First-principles data

underdense amorphous InGaZnO<sub>4</sub> of density 5.24 g/cm³, O atom (bonded to 1 In and 2 Ga; 2.97 Å from the defect) at an O vacancy holding one H (charge +1; as H on metal; the missing O was bonded to 2 Ga and 1 Zn; nearest metals Ga at 1.7 Å, Zn at 1.8 Å, Ga at 2.8 Å, Zn at 3.4 Å and Ga at 3.7 Å)
functional: r2SCAN
remark: not checked against measurements; a learned potential made the glass; the structure isn't a minimum in HSE06; includes a lasting rearrangement of the glass; without the cell's charged background, about 0.2 eV higher per unit of positive charge; with the core hole its sign may differ
initial-state oxygen 1s core-electron binding energy minus its mean value in the film without defects: 0.66 eV
defect-induced initial-state shift in the O 1s binding energy of the same atom: 0.36 eV